PBE+D3(BJ) run on MnBi₂Se₂Te₂ in R3̄m, #166, nanosheet, 1 layer finished: ionization potential (IP) = 4.67 eV